PBEsol gives TiFeCo₃Au [#160] (remark: doubtful) an excess enthalpy over a mechanical mixture of F4̄3m TiCo₄Au and F4̄3m TiFe₄Au of -22.54 meV per atom, a Poisson's ratio (Voigt–Reuss–Hill average) of 0.294, a longitudinal sound speed in the polycrystalline material of 5.430 km/s, a transverse wave speed c_T in a polycrystalline solid of 2.935 km/s and a Θ_D (elastic) of 422.8 K.